Computed values

bare (111)-oriented aluminum surface, surface Al atom (bonded to 10 Al, and to Zn of the adsorbate; 2.3 Å below the adsorbate-free surface's top heavy atom) beside the adsorbed product of the step ZnEt* → Zn* + Et* (earlier: ZnEt2 dissociates at its bond to Et), coverage 0.91 × 10¹⁴ cm⁻² by r2SCAN+rVV10 (remark: the product may have lower forms) => shortest bond length Al-Al 2.74 Å, longest bond length Al-Al 2.88 Å, bond length Al-Zn (to the adsorbate) 2.57 Å